Calculated properties

compound; space group; system; theory; result; measured
Li2RhZn; F-43m; -; r²SCAN; mean energy for a set of vacant lattice sites 0.99 eV; -
Mg2HfSn3I14; P1, triclinic; -; HSE06; calculated bandgap energy 2.45 eV; -
Ta2MoTe2; I4/mmm, tetragonal; -; r²SCAN+rVV10; magnetic moment per atom 0.00 Bohr magnetons per atom; -
Fe2RhBO6; P21/c, monoclinic; -; r²SCAN+U; "mass density 5.51 g cm⁻³; energy relative to competing phases 15 meV/atom"; -
Ba2Sc8Ir5Cu3; P4/nmm; -; r²SCAN; "maximum on-site magnetic moment 0.12 Bohr magnetons; μ0M 0.00 T; Fermi-level spin polarization magnitude 0.00 %; energy by which FM order is favored over the best competing order -23 meV per magnetic atom"; -
Zr4CoNi3Ge4; P-43m; -; r²SCAN; "mass density 7.32 g cm⁻³; energy relative to competing phases 43 meV/atom; cohesive energy 5.52 eV/atom; N(EF) 0.27 per eV per atom"; -
Zn16Sn15O45(SeO3); R3, rhombohedral; -; r²SCANh; mean atomic volume 11.2 Å3/atom; -
Li2B4N5H; Pnma, orthorhombic; -; PBEsol; magnetic moment per atom 0.00 Bohr magnetons per atom; -
Bi4As2Se3; P-3m1, trigonal; Se-site Cl (Cl_{Se}); the study of a defect (r²SCAN+rVV10, against HSE06's band edges); E_form (mid-gap Fermi level, growth conditions favoring the defect) -0.16 eV; -
Pb2CdW6S14Cl14; R-3; -; HSE06+D3; magnetic moment per atom 0.00 Bohr magnetons per atom; -
RbAs3O6; P-1, triclinic; -; HSEsol; ΔHf -1.41 eV/atom; -
MoSi2-type Au2Al; I4/mmm, tetragonal; -; r²SCAN; calculated bandgap energy 0.00 eV; Au2Al (phase not stated): band gap = 0 eV (metallic, no gap)